RPBE//rev-vdW-DF2 run on formation of surface-bound Al(acac) and one I adatom from Al(acac)I adsorbed on the Al/Rh-terminated (110) facet of RhAl, acac: acetylacetonate (remark: a pose with a barely broken bond is lower; an earlier saddle may be higher; the top lies below the separated reactants or products) finished: intrinsic activation energy of the surface step, from the adsorbed reactant = -0.21 eV
r²SCAN+rVV10 run on one Pd atom adsorbed on 4% biaxially tensile-strained free-standing pristine monolayer 1H-MoS2, as adsorbed finished: Bader partial charge of palladium = 0.22 e, local magnetic moment on the Pd atom from Hirshfeld partitioning = 0.00 μ_B, net spin moment = 0 μ_B, d_min(Pd–S) = 2.34 Å, d_min(Pd–Mo) = 2.72 Å
HSE06 on r²SCAN+rVV10 geometries run on antipolar orthorhombic Pbca ZrO2, σ = 0 finished: computed VBM–CBM gap = 5.49 eV
rev-vdW-DF2 with HSE06 band edges run on alpha-SnO (space group P4/nmm, No. 129), platinum on the tin site, chemical potentials referenced to the elemental phases (remark: an unsure finite-size correction; not checked against measurements) finished: defect formation energy at mid-gap = 3.00 eV, most stable charge state with the Fermi level at midgap = 0.00 e
RPBE//rev-vdW-DF2 run on the reaction Al(C2H5)2Br* → Al(C2H5)Br* + C2H5* on Al-terminated γ-TiAl(110) (remark: this method puts whole depositions too far uphill) finished: ΔE_r (each adsorbed species calculated separately) = -0.23 eV
r2SCAN run on In-Ga-Zn oxide (amorphous, 3:1:2 metal atomic ratio), Zn atom (bonded to 5 O; 2.47 Å from the defect) at an O vacancy holding two H (charge 0; as two H on metals; the missing O was bonded to 2 In and 1 Ga; nearest metals In at 1.8 Å, Ga at 2.1 Å, In at 2.4 Å, Ga at 3.1 Å and Zn at 3.4 Å) (remark: such values missed their lab check; a learned potential made the glass; includes a lasting rearrangement of the glass) finished: zinc-67 quadrupolar coupling C_Q = -29.7 MHz, asymmetry η_Q of the quadrupole coupling tensor = 0.48
HSE06 on r²SCAN geometries run on amorphous In-Ga-Zn oxide (In:Ga:Zn = 2:2:1), Ga atom (bonded to 5 O at 1.87 to 2.24 Å), defect-free, quenched sample 2 (remark: such values missed their lab check; a learned potential made the glass) finished: C_Q(⁷¹Ga) = -23.8 MHz
RPBE on r²SCAN geometries run on Cu_Ta in a-Ru37Ta37N26, avg. over sites (remark: not checked against measurements; a learned potential made the glass; only 2 sites gave a value) finished: substitutional defect formation energy (bulk Cu and bulk Ta reservoirs) = 2.16 eV
DD-r²SCAN run on 4H-SiC (space group P6_3mc, No. 186), vacancy-boron pair (V_{Si}–B_{Si}), at two h-type Si lattice sites, spin moment 1 μB in the 0 charge state and 0 μB in the -1 charge state (remark: the same atoms are lower as another defect; may be a broken-symmetry spin state; the spin is unsure; such values missed their lab check) finished: PL band width W(0 K) for electron capture by the 0 state = 0.49 eV, emission linewidth at 0 K for hole capture by the -1 charge state = 0.36 eV
HSE06 run on interstitial molecular N2 in amorphous Ga2O3, site beside a cavity, molecular N2 when q = 0, no metal–N bond at either end, n-type limit with E_F at the CBM, vs. N2 gas (remark: a learned potential made the glass; not checked against measurements; without dispersion; one site in one model) finished: formation energy in charge state 0 = 1.22 eV
LAK with a full core hole on r²SCAN geometries run on amorphous InGaZnO4 with a low mass density of 4.75 g cm⁻³, O atom (neighbours Ga at 1.82 Å (which has 3 O), Zn at 1.94 Å (4 O), In at 2.07 Å (5 O); 2.84 Å from the defect) at an O vacancy (charge 0; the missing O was bonded to 2 In and 1 Ga; nearest metals In at 1.7 Å, Ga at 1.7 Å, In at 1.8 Å, Zn at 3.4 Å and In at 3.8 Å), smeared by 1 eV, energy axis anchored to the peak position measured for ZnO (remark: not checked against measurements; a learned potential made the glass) finished: O K-edge XANES peak height (absolute cross section, peak 1 of 3) = 0.86 Mb, cross section at the 2nd of 3 maxima in the O K-edge NEXAFS = 0.92 Mb, σ_peak (O K-edge XAS, peak 3 of 3) = 0.53 Mb
r²SCAN+rVV10 run on 4-monolayer-thick MoS2 film stacked AbA/BcB/AbA/BcB from bottom to top, anions in capital letters, lowest plane first, gate-doped equally from both sides, carrier distribution at 300 K, atoms not allowed to move (remark: not checked against measurements; rough if the carriers fill a light pocket) finished: E_F relative to the VBM (p_s = 3×10¹³ cm⁻²) = -85 meV, E_F relative to the VBM (p_s = 1×10¹³ cm⁻²) = -20 meV, E_F relative to the VBM (p_s = 0.3×10¹³ cm⁻²) = 22 meV, height of the Fermi level above the bottom of the conduction band at 0.3×10¹³ electrons per square centimeter = -60 meV, height of the Fermi level above the bottom of the conduction band at 1×10¹³ electrons per square centimeter = -23 meV, height of the Fermi level above the bottom of the conduction band at 3×10¹³ electrons per square centimeter = 18 meV
r²SCAN+rVV10//rev-vdW-DF2 run on reaction Al(CH3)3* → Al(CH3)2* + CH3* on Al/Ni-terminated NiAl(110) precovered with 1.8 (Cp) per nm², 1.64 nm² of surface per periodic cell (remark: the same calculation in rev-vdW-DF2 missed its lab check on clean surfaces' barriers; the clean surface's cell may differ in width; the top lies below the separated reactants or products) finished: change in transition-state energy from the clean surface, with both energies relative to the gas = 0.17 eV
PBE0-D3(BJ) run on gas-phase reaction Ti(NMe2)(OiPr)3 → Ti(NMe2)(OiPr)2 + OiPr (remark: not checked against measurements) finished: bond-breaking enthalpy at 298 K = 396.7 kJ mol⁻¹, reaction entropy change at 298 K, 1 bar = 200 J/(mol K)
ωB97M-V without VV10//ωB97X-D3(BJ) run on gaseous InMe(OAc), name: (acetato)(methyl)indium (remark: not checked against measurements) finished: mean static electronic polarizability ⟨α⟩ = 13.0 Å^3
ωB97M-V//ωB97X-D3(BJ) run on gas-phase dissociation IrCp(CO)(N2) → IrCp(N2) + CO (remark: not checked against measurements) finished: bond dissociation energy (BDE) at 0 K = 2.66 eV
PBE0-D3(BJ)//ωB97X-D3(BJ) run on dissociative electron attachment to gas-phase CHClBrI yielding Cl⁻ and CHBrI (remark: not checked against measurements) finished: thermochemical threshold E_th(0 K) = -0.43 eV
rev-vdW-DF2//r²SCAN+rVV10 run on clean (0001) face of AlN in the (2×2) aluminum-adatom phase, reaction H2(g) → H* + H* (dissociative adsorption; H goes to the Al rest atom and H to the Al adatom) at an adatom and the nearest rest atom (bare Al and bare Al), calculated in a cell of 1.00 square nanometers (remark: not checked against measurements) finished: reactant adsorption energy (negative if bound) = -0.22 eV, product energy relative to the isolated reactants = -1.39 eV
r²SCAN+rVV10 run on a 6-atom Ta cluster on bare TiN(100), lowest form found, unreacted with the surface (remark: this method missed its lab check; a larger cell may hold a lower, longer shape; the program warned about an electronic state) finished: energy gain per atom on clustering of isolated adatoms (positive if clustering is favorable) = 2.37 eV, E_(N−1) + E_1 − E_N (adsorbed clusters and isolated adatom) = 3.35 eV, E_form per atom (vs. bulk metal) = 1.76 eV, average binding energy per atom of the supported cluster, free-atom reference (positive = bound) = 6.55 eV, E_frag (4 + 2 atoms, fragments adsorbed) = 2.96 eV, E_frag (3 + 3 atoms, fragments adsorbed) = 4.67 eV
r²SCAN+rVV10//rev-vdW-DF2 run on dissociation of adsorbed CH2CHCHCH2O into adsorbed CH2CHCHCH2 and O on Ru(10-11) (remark: the same calculation in rev-vdW-DF2 missed its lab check) finished: intrinsic activation energy of the surface step, from the adsorbed reactant = 0.82 eV
RPBE run on Cu_2 cluster on the clean RuAl(110) surface, lowest-energy isomer identified, without surface reaction (remark: the same calculation in r2SCAN+rVV10 missed its lab check) finished: energy gain per atom on clustering of isolated adatoms (positive if clustering is favorable) = 0.12 eV, E_(N−1) + E_1 − E_N (adsorbed clusters and isolated adatom) = 0.24 eV, E_form per atom (vs. bulk metal) = 0.24 eV, average binding energy per atom of the supported cluster, free-atom reference (positive = bound) = 2.80 eV
PBE0-D3(BJ)//ωB97X-D3(BJ) run on the gas-phase dissociation Si(NMe2)(OEt) → Si(OEt) + NMe2 (remark: not checked against measurements) finished: bond dissociation energy (BDE) at 0 K = 3.81 eV
r2SCAN run on monoclinic HfO2 (space group P2_1/c, No. 14), oxygen-hydrogen pair (O_{i}–H_{i}), lowest-energy configuration for each charge state (remark: not checked against measurements) finished: relaxation volume in charge state +1 with the Fermi level at the valence band maximum = 2.9 Å^3, charge-state +1 relaxation volume, Fermi level pinned to the conduction band edge = 3.8 Å^3, dΔE_f/dε for (001) in-plane biaxial strain (positive in tension), q = +1, ε_F = 0 at the VBM = -52 meV/%, slope of defect formation energy vs. tensile strain, uniaxial stress along [100], charge +1, Fermi level at the valence band edge = 26 meV/%
ωB97M-V//r²SCAN+rVV10 run on H-covered Si(001)-2×1 with unrebonded SB steps, reaction BCl3(g) + H* → BCl2* + HCl(g) (exchange with a surface group; the two bonds swap partners) at a surface Si atom at a step's edge, cell cross-section 4.73 nm² parallel to the surface (remark: not checked against measurements) finished: energy barrier measured from the adsorbed state = 2.25 eV, energy of the transition state above the separated reactants = 1.89 eV, reverse activation energy from the adsorbed products = 1.55 eV, ΔE‡_overall, largest rise from any state to a subsequent one, desorption step included = 2.25 eV
HSE06 on r²SCAN geometries run on amorphous In-Ga-O with In:Ga = 3:1, Ga atom (bonded to 4 O; 2.76 Å from the defect) at interstitial H (charge -1; as a hydroxyl; nearest metals In at 2.6 Å, Ga at 2.8 Å, Ga at 2.8 Å, In at 2.9 Å and Ga at 3.0 Å) (remark: such values missed their lab check; a learned potential made the glass; it may ionize in a larger cell; metals trap two of the electrons, and in HSE06 such forms are almost never as stable as charge +1) finished: C_Q(⁷¹Ga) = 19.1 MHz
PBEsol on r²SCAN geometries run on an extra Au atom in amorphous Ti42C17N41, relaxed from the largest voids, mean over sites (remark: not checked against measurements; a learned potential made the glass) finished: solution energy with bulk gold as the reference state = 1.08 eV
r2SCAN run on interstitial O in non-crystalline In-Zn oxide of metal ratio In:Zn = 1:2, at a site where it rests at charge 0 as a peroxide ion, with O bonded to In at 2.18 Å, In at 2.23 Å, In at 2.32 Å, and O bonded to Zn at 2.02 Å, Zn at 2.05 Å, Zn at 2.27 Å, Fermi level at the conduction band minimum, against ½O2 (remark: a learned potential made the glass; not checked against measurements, and a related check on crystals missed; one site in one model; includes a lasting rearrangement of the glass) finished: formation energy in charge state 0 = 0.61 eV
HSE06 run on oxygen vacancy near the a-Al2O3/a-InGa3Zn2O8 interface, mixed Ga/Zn coordination (2 Ga, 1 Zn), 3.9 Å inside a-InGa3Zn2O8 from interface 2 (remark: one site in one model) finished: total spin moment in charge state 0 = 0.00 μ_B, shortest distance between neighbouring atoms across the vacancy, Ga-Zn, charge state 0 = 2.51 Å
r2SCAN run on Σ3 (111)[1-10] symmetric tilt grain boundary in fcc Ir, bicrystal model of 12 sites under tension normal to the boundary plane, in-plane strain held at zero, 0 K, min. width 2.7 Å, boundary-to-boundary distance 13 Å, 450 eV basis cutoff finished: mean lateral stress (at the highest normal stress, tension positive) = 15.3 GPa, shear stress on the boundary plane (at the highest normal stress) = 0.0 GPa
r²SCAN on r²SCAN+rVV10 geometries run on borophosphosilicate glass with three B and two P to 14 Si (modelled as Si28B6P4O75), reaction B-O + H2 → B-H + H-O of one molecule with one B-O bond, at the bond with the lowest transition state found (remark: barely checked against measurements; the glass is a bond-switching model; probably about 0.2 eV too low, to judge by coupled cluster on molecules; the attacked bond doesn't fully break) finished: barrier to reaction from the molecule's energetically most favourable state beside the bond = 0.71 eV
r²SCAN + harmonic transition-state theory run on near-interface Ge dangling bond (back bonds: 2 Ge, 1 O) in Al2O3 on Ge(001), 0.3 Å into the Ge from interface 2, the lower (001) face of Ge against Al2O3, total charge 0, reaction: Ge• + H2O → Ge-OH + H (remark: one path at one site in one model; the bonds that change differ from those named; the released atom ends up bonded, not free; only H's modes are counted; no tunnelling; not checked against measurements) finished: forward-rate isotope ratio, H over D, at T = 125 °C = 3.7, forward-rate isotope ratio, H over D, at T = 400 °C = 2.3, reverse-rate isotope ratio, H over D, at T = 125 °C = 2.4, reverse-rate isotope ratio, H over D, at T = 400 °C = 1.9
a collision-limit estimate on r²SCAN-D4//PBE0-D3(BJ) with Lindemann falloff run on gas-phase reaction N2O → N2 + O (remark: not checked against measurements; the products need a change of spin) finished: upper bound on the rate constant as log10(k/s⁻¹), 300 °C, 100 Pa N2 = -10.2